According to DFT-r2SCAN, Sr3TbRhO6 in R-3c has a u$_{rms}$ of Sr along c at 298 K of 0.074 Å, a u$_{rms}$ of Sr perpendicular to c at 298 K of 0.075 Å, a u$_{rms}$ of Tb along c at 298 K of 0.057 Å, a u$_{rms}$ of Tb perpendicular to c at 298 K of 0.065 Å, a u$_{rms}$ of Rh along c at 298 K of 0.052 Å and a u$_{rms}$ of Rh perpendicular to c at 298 K of 0.058 Å.
At the r2SCAN+rVV10 level, ZnKAs in P-6m2 shows a u$_{rms}$ of K along c at 298 K of 0.128 Å, a u$_{rms}$ of K perpendicular to c at 298 K of 0.139 Å, a u$_{rms}$ of Zn along c at 298 K of 0.115 Å, a u$_{rms}$ of Zn perpendicular to c at 298 K of 0.101 Å, a u$_{rms}$ of As along c at 298 K of 0.152 Å and a u$_{rms}$ of As perpendicular to c at 298 K of 0.092 Å.
At the DFT-r2SCAN level, Ir$_{2}$CaGe$_{2}$ in I4/mmm shows a u$_{rms}$ of Ca along c at 298 K of 0.091 Å, a u$_{rms}$ of Ca perpendicular to c at 298 K of 0.089 Å, a u$_{rms}$ of Ir along c at 298 K of 0.076 Å, a u$_{rms}$ of Ir perpendicular to c at 298 K of 0.060 Å, a u$_{rms}$ of Ge along c at 298 K of 0.070 Å and a u$_{rms}$ of Ge perpendicular to c at 298 K of 0.068 Å.
At the r2SCAN+U level, CoPt3O6 in Cmmm shows a r.m.s. amplitude of vibration of oxygen parallel to the a axis at 298 K of 0.065 Å, an rms displacement u$_{rms}$ of O along [010] at T = 298 K of 0.066 Å and a u$_{rms}$ of O along c at 298 K of 0.067 Å.